DFT results

r²SCAN-L run on Ca2CdTeO6 (R3) (remark: doubtful) finished: hole mass (harmonic mean over directions) = 2.829 m_e